At the GGA-PBE level, CuP2 (space group #14) (under +2.25% shear between [010] and [001]) (remark: doubtful) shows a mean electron mass of 0.38 electron masses.
According to GGA-PBEsol, BaAl2TiO6 (space group #123) has a mean electron mass of 0.89 electron masses.
According to GGA-PBE, B6As5N (space group #157) has a mean electron mass of 0.34 electron masses.
According to GGA-PBEsol, Ga2AlN3 (space group #156) ((0001) biaxial strain, ε = +1.5%) has a mean electron mass of 0.21 electron masses.
At the rev-vdW-DF2 level, ordered W0.25Mo0.75Te2 (space group #25) ((010) biaxial strain, ε = +1.6%) (remark: doubtful) shows a mean electron mass of 0.56 electron masses.
According to r2SCAN meta-GGA, CsCu2I3 (space group Cmcm) (+2.25% biaxial strain in the (010) plane, other dimensions held) has a mean electron mass of 0.29 electron masses.
According to GGA-PBEsol, Na2HgI4 (space group #82) ((001) biaxial strain, ε = +1%) has a mean electron mass of 0.40 electron masses.
At the GGA-PBEsol level, Pb7Se6Te (space group #12) (remark: doubtful: the gap is so narrow that the bands may be inverted) shows a mean electron mass of 0.10 electron masses.